Calculated properties

When cubic PbHfO3 (at a pressure of 5 GPa) is calculated with SevenNet-l3i5 (machine-learned potential), the polycrystalline P-wave velocity is 5.423 km/s, the vt (polycrystal) is 2.914 km/s and the Debye temperature from elastic constants is 402.4 K. We ran PET-OMAD-S (machine-learned potential) on intermetallic LiIn3 [Pm-3m] (using the YIn3 cell parameters) and found that its polycrystalline P-wave velocity is 2.723 km/s, its vt (polycrystal) is 1.324 km/s and its Debye temperature from elastic constants is 154.0 K. When InSb (indium antimonide) [F-43m] (using the GaSb cell parameters) is calculated with MACE-MPA-0 (machine-learned potential), the polycrystalline P-wave velocity is 3.975 km/s, the vt (polycrystal) is 1.227 km/s and the Debye temperature from elastic constants is 134.2 K. Measurements on unstrained InSb (F-43m) find a longitudinal speed of sound of 3.8 km/s and a transverse speed of sound of 1.91 km/s (293 K). Measurements on unstrained InSb (zincblende, F-43m) find a Debye temperature of 200 K (0 K). When MnHg [P4/mmm] (on the lattice of PdHg) is calculated with r2SCAN, the polycrystalline P-wave velocity is 3.499 km/s, the vt (polycrystal) is 1.672 km/s and the Debye temperature from elastic constants is 215.0 K. We ran LDA on cubic perovskite SrNbO3 [Pm-3m] and found that its polycrystalline P-wave velocity is 7.474 km/s, its vt (polycrystal) is 4.022 km/s and its Debye temperature from elastic constants is 572.2 K. When rock-salt AgI is calculated with PET-OMAD-S (machine-learned potential), the polycrystalline P-wave velocity is 2.851 km/s, the vt (polycrystal) is 1.305 km/s and the Debye temperature from elastic constants is 146.3 K. Measurements on AgI (phase not stated) find a longitudinal speed of sound of 2.29 km/s (298 K) and a transverse speed of sound of 0.88 km/s (298 K). Measurements on AgI (zincblende, F-43m) find a Debye temperature of 134 K. When pyrite-type CdS2 [Pa-3] is calculated with PET-MAD-S 1.6 (machine-learned potential), the polycrystalline P-wave velocity is 4.624 km/s, the vt (polycrystal) is 2.427 km/s and the Debye temperature from elastic constants is 291.7 K. When LaBiAl2O6 [Fm-3m] (on the lattice of LaYAl2O6) is calculated with SevenNet-l3i5 (machine-learned potential), the polycrystalline P-wave velocity is 6.839 km/s, the vt (polycrystal) is 3.815 km/s and the Debye temperature from elastic constants is 573.9 K. We ran PET-OMat-S (machine-learned potential) on CdTe (cadmium telluride) [Fm-3m] (using the MnTe cell parameters) and found that its polycrystalline P-wave velocity is 4.274 km/s, its vt (polycrystal) is 1.898 km/s and its Debye temperature from elastic constants is 221.4 K. As measured, unstrained CdTe (F-43m) has a longitudinal speed of sound of 3.08 km/s and a Debye temperature of 160 K (calorimetric, limit T to 0 K). As measured, unstrained CdTe (zincblende, F-43m) has a transverse speed of sound of 1.7 km/s (300 K). When B2 RuTi is calculated with PET-OMat-S (machine-learned potential), the polycrystalline P-wave velocity is 6.442 km/s, the vt (polycrystal) is 3.581 km/s and the Debye temperature from elastic constants is 485.6 K. We ran GFN1-xTB (tight binding) on Nb [Im-3m] and found that its polycrystalline P-wave velocity is 4.269 km/s, its vt (polycrystal) is 2.092 km/s and its Debye temperature from elastic constants is 261.8 K. As measured, it has a longitudinal speed of sound of 4.92 km/s (polycrystal, 293 K), a transverse speed of sound of 2.1 km/s (polycrystal, 293 K) and a Debye temperature of 275 K (low-temperature value). When intermetallic Mo2Co [Fm-3m] is calculated with EAM (force field) (remark: doubtful: the cell is unstable against strain in DFT), the polycrystalline P-wave velocity is 5.088 km/s, the vt (polycrystal) is 2.149 km/s and the Debye temperature from elastic constants is 280.6 K. We ran PET-OMAD-S (machine-learned potential) on alpha-Cr and found that its polycrystalline P-wave velocity is 6.903 km/s, its vt (polycrystal) is 3.456 km/s and its Debye temperature from elastic constants is 517.4 K. Measurements on Cr (Im-3m) find a longitudinal speed of sound of 6.6 km/s (ultrasonic), a transverse speed of sound of 4005 m/s (293 K) and a Debye temperature of 630 K (calorimetric, low-temperature limit). We ran PBE on beta-HgS and found that its polycrystalline P-wave velocity is 3.161 km/s, its vt (polycrystal) is 1.472 km/s and its Debye temperature from elastic constants is 164.4 K. Experiment gives HgS (cinnabar, P3121) a longitudinal speed of sound of 2.4 km/s and a transverse speed of sound of 1.27 km/s. Experiment gives HgS (phase not stated) a Debye temperature of 152 K (calorimetric, extrapolated to 0 K). We ran MACE-MPA-0 (machine-learned potential) on alpha-MnS [Fm-3m] (remark: not the ground state) and found that its polycrystalline P-wave velocity is 4.759 km/s, its vt (polycrystal) is 2.767 km/s and its Debye temperature from elastic constants is 357.2 K. Experimentally, it has a Debye temperature of 299 K (NaCl type, 298 K, diffraction, X-ray Debye-Waller factors). When Cs2TiCl6 [Fm-3m] is calculated with MACE-MPA-0 (machine-learned potential), the polycrystalline P-wave velocity is 2.093 km/s, the vt (polycrystal) is 1.208 km/s and the Debye temperature from elastic constants is 124.4 K. We ran SevenNet-l3i5 (machine-learned potential) on rock-salt ZrC [Fm-3m] and found that its polycrystalline P-wave velocity is 8.069 km/s, its vt (polycrystal) is 4.799 km/s and its Debye temperature from elastic constants is 669.8 K. In the lab, it shows a longitudinal speed of sound of 8.24 km/s (298 K) and a Debye temperature of 587 K (diffraction). When HgTe [F-43m] is calculated with PBE, the polycrystalline P-wave velocity is 2.642 km/s, the vt (polycrystal) is 1.305 km/s and the Debye temperature from elastic constants is 130.8 K. As measured, it has a longitudinal speed of sound of 2.76 km/s (298 K) and a Debye temperature of 138 K. We ran LDA on rock-salt PbSe [Fm-3m] and found that its polycrystalline P-wave velocity is 3.427 km/s, its vt (polycrystal) is 1.928 km/s and its Debye temperature from elastic constants is 211.8 K. Experiment gives it a longitudinal speed of sound of 3200 m/s (300 K, ultrasonic pulse-echo), a transverse speed of sound of 1760 m/s (NaCl type) and a Debye temperature of 138 K (200 K, calorimetric). When Cd2MoSiO6 [Fm-3m] is calculated with MACE-MPA-0 (machine-learned potential), the polycrystalline P-wave velocity is 6.283 km/s, the vt (polycrystal) is 2.716 km/s and the Debye temperature from elastic constants is 408.9 K. When intermetallic CuAu3 [Pm-3m] is calculated with PET-OMat-S (machine-learned potential), the polycrystalline P-wave velocity is 3.207 km/s, the vt (polycrystal) is 1.195 km/s and the Debye temperature from elastic constants is 158.7 K. When Cu3Au-type PtCu3 is calculated with PET-OMat-S (machine-learned potential), the polycrystalline P-wave velocity is 4.543 km/s, the vt (polycrystal) is 2.240 km/s and the Debye temperature from elastic constants is 319.7 K. When cubic BaPbO3 is calculated with PBEsol, the polycrystalline P-wave velocity is 4.952 km/s, the vt (polycrystal) is 2.839 km/s and the Debye temperature from elastic constants is 373.9 K. When BaPbO3 (phase not stated) is measured, the Debye temperature is 166 K (oxygen-deficient, n-type). We ran PBEsol on intermetallic LiMg [P4/mmm] and found that its polycrystalline P-wave velocity is 6.103 km/s, its vt (polycrystal) is 3.588 km/s and its Debye temperature from elastic constants is 437.0 K.